Calculated properties

TiO2 in the anatase structure, C2/m phase, (101) film, biaxial strain of +0.5% | PBEsol (remark: not checked against measurements) | lowest zone-centre optical mode frequency (24-atom cell, LO–TO splitting neglected) 68 cm⁻¹ | highest Γ-point optical phonon frequency (24-atom cell, without LO-TO splitting) 802 cm⁻¹
decomposition of adsorbed SiH2N(C(CH3)(NCH3))(CH3) to adsorbed N,N'-dimethylacetamidinate and adsorbed SiH2 over Ni(111), Me-amd: N,N'-dimethylacetamidinate | harmonic transition-state theory on rev-vdW-DF2 (remark: this method missed its lab check on barriers) | log10 of the rate constant of the forward reaction in s⁻¹ at 200 °C 10.0 | log10 of the rate constant of the forward reaction in s⁻¹ at 300 °C 10.6 | log10 of the rate constant of the forward reaction in s⁻¹ at 400 °C 11.0 | log10 of the reverse reaction rate per site in s⁻¹ at unit coverages and 300 °C 9.7
amorphous In-Zn mixed oxide with a molar In-to-Zn ratio of 1:1, hydroxyl's O at interstitial H (charge +1) | r2SCAN with a full core hole (remark: such values missed their lab check; a learned potential made the glass; some sites aren't minima in HSE06; most sites include a lasting rearrangement of the glass) | shift in the O K-edge onset energy relative to the same atom in the defect-free structure, highest value among 15 sites 2.18 eV | SD (1σ) of the shift in O K-edge XANES onset energy over 15 sites 0.35 eV | average defect-induced shift in the oxygen K-edge absorption onset over the 5 sites with 2 In and 1 Zn bonded neighbours, each referenced to the same atom without the defect 1.74 eV | shift of the onset of the O K-edge absorption (relative to the same atom without the defect, mean over the 4 sites where it's bonded to 3 In) 1.73 eV | average defect-induced shift in the oxygen K-edge absorption onset over the 3 sites with 1 In and 2 Zn bonded neighbours, each referenced to the same atom without the defect 1.87 eV | shift of the onset of the O K-edge absorption (relative to the same atom without the defect, mean over the 3 sites where it's bonded to 3 Zn) 1.71 eV
the reaction Mo(Cp)* + H* → Mo* + CpH* on Mo(321) | harmonic transition-state theory on r2SCAN+rVV10//rev-vdW-DF2 (remark: the same calculation in rev-vdW-DF2 missed its lab check on barriers; the saddle is only one stage's, and another may be higher; DFT didn't follow the whole path) | log10(k_f/s⁻¹) at 200 °C, per site at unit coverages -7.5 | log10(k_f/s⁻¹) at 300 °C, per site at unit coverages -3.8 | log10(k_f/s⁻¹) at 400 °C, per site at unit coverages -1.2 | log10 of the reverse reaction rate per site in s⁻¹ at unit coverages and 300 °C 6.3
electron-impact polar dissociation of MoF gas to F⁻ + Mo⁺ | B2GP-PLYP-D3(BJ)//ωB97X-D3(BJ) (remark: not checked against measurements) | thermochemical threshold E_th(0 K) 8.45 eV
nickel monoaluminide (Pm-3m), interstitial nickel (Ni_i), Ni-Ni split interstitial at an Ni site, axis close to ⟨101⟩ | RPBE + dilute-defect thermodynamics (remark: not checked against measurements) | effective defect formation energy E_f,eff from the local Arrhenius slope of concentration at 300 °C, stoichiometric compound 3.60 eV | effective formation energy at 300 °C with 0.2 at.% excess Al 4.21 eV | effective formation energy at 300 °C with 0.2 at.% excess Ni 3.29 eV
the gas-phase dissociative electron attachment e⁻ + WFCl5 → WCl5⁻ + F | r2SCAN-D4//ωB97X-D3(BJ) (remark: not checked against measurements) | thermochemical threshold E_th(0 K) 1.03 eV
cubic diamond (carbon), substitutional niobium dopant (Nb_C), off-centre Nb configuration, q = +1, n_def = 1 × 10^20 cm^-3, phonon–electron scattering omitted | r2SCAN + T-matrix and Boltzmann transport (remark: this method missed its lab check on dopants that give free carriers) | κ_lat(200 K) 694 W/(m K) | κ_lat(400 K) 372 W/(m K) | κ_lat(600 K) 334 W/(m K)
vanadium(V) fluoride (Pnma) | r2SCAN+rVV10//rev-vdW-DF2 (remark: not checked against measurements; has imaginary modes) | heat of formation at 298 K from solid vanadium and F2 gas at 1 bar, with harmonic phonons -2.931 eV atom⁻¹
glassy phosphosilicate network of composition Si32P4O74 with 0.125 P atoms per Si, reaction Si-O + HCl → Si-Cl + H-O of one molecule with one Si-O bond, attack on the Si of an SiO4 unit at one 1.63 Å bond chosen for a low saddle point, leaving O shared by 2 Si with a bridging angle of 137° | r2SCAN+rVV10 (remark: the glass is a bond-switching model; the highest of 2 saddles; rough, as the saddle's unstable mode wasn't resolved) | ZPE correction to the TS energy (relative to the gas-phase molecule and the empty glass) 0.12 eV
tetragonal (P42/nmc) HfO2 with Si on 3.12% of the cation sites and uncompensated vacancies on 3.12% of the O sites, stress-free, one quasi-random Hf31SiO62 cell | PBEsol (remark: the same calculation in r2SCAN+rVV10 missed its lab check; the cell is held, and may deform if free; functionals disagree widely) | direction-averaged clamped-strain static permittivity 66.7 | ε_min^S (static, smallest principal value) 21.1 | intermediate principal clamped static permittivity ε^S 81.2 | highest principal static k value at fixed strain 97.8
methyl-functionalized amorphous SiO2 (model of SiOCH) with 2.8 Si-CH3/nm² and 1.4 OH/nm², reaction O-H* + HfCl4 → O-HfCl3* + HCl at a full inhibitor layer of butylphosphonic acid (bound by BuPO3H2 + OH* → PC4H10O3* + H2O; 0.7 per nm²), A = 1.45 nm² per cell | rev-vdW-DF2//r2SCAN+rVV10 (remark: not checked against measurements; one patch of a glass that a learned potential made; the slab may have a lower form) | transition-state energy referenced to the reactants at infinite separation 0.27 eV | activation barrier from the adsorbed state 1.71 eV | transition-state destabilization by the inhibitor (positive if raised), inhibited minus uninhibited surface at their respective best sites 0.49 eV | ΔE_rxn (separated reactants → adsorbed products) 0.01 eV | E(separated products) − E(separated reactants) 0.31 eV
non-crystalline Si3N4 with 4.3 surface NH2 and 4.3 surface NH per square nanometer, reaction [C5H7O2]* + HfI4 → I* + [C5H7O2]HfI3 at a full inhibitor layer of acetylacetone (enol) (bound by Hacac + NH2* → C5H7O2* + NH3; 3.4 per nm²), A = 1.16 nm² per cell | rev-vdW-DF2//r2SCAN+rVV10 (remark: not checked against measurements; a higher saddle may lie on the way; its edge-sharing tetrahedra may be unusually reactive; one patch of a glass that a learned potential made; the slab has a lower form) | transition-state energy referenced to the reactants at infinite separation 2.47 eV | activation barrier from the adsorbed state 3.84 eV
reaction cyclo[CCCHCHCHCH]* → CHCHCHCCCH* on Si-terminated hexagonal MoSi2(10-11) | harmonic transition-state theory on optB88-vdW//rev-vdW-DF2 (remark: the same calculation in rev-vdW-DF2 missed its lab check on barriers) | log10 of the rate constant of the forward reaction in s⁻¹ at 200 °C -6.8 | log10 of the rate constant of the forward reaction in s⁻¹ at 300 °C -3.4 | log10 of the rate constant of the forward reaction in s⁻¹ at 400 °C -1.0 | log10 of the reverse rate constant in s⁻¹ at 300 °C 2.9
titanium(III) nitride (Fm-3m), shear plane (110), shear direction [1-10], remaining stresses zero | r2SCAN (remark: past the first instability in r2SCAN) | ΔV/V_0 at shear strain γ = 14% 3.0 % | ΔV/V_0 at shear strain γ = 17.5% 4.6 % | ΔV/V_0 at shear strain γ = 21% 6.4 % | ΔV/V_0 at shear strain γ = 24.5% 8.3 %
wurtzite AlN (P63mc), interstitial Ni, in the lowest form on its migration path | r2SCAN (remark: not checked against measurements) | Ω_rel for q = +2 with E_F at the valence-band maximum 8.3 Å³ | Ω_rel for q = +2 with E_F at the conduction-band minimum 21.8 Å³